Calculations on the [Ru(NH3)5(OH)]²⁺ complex in water (octahedral, spin multiplicity 2) with B3LYP-D4/C-PCM with no outer waters yield a shortest bond length from Ru to ammonia of 2.125 Å, a longest bond length from Ru to ammonia of 2.148 Å and a bond length from Ru to hydroxide of 1.962 Å.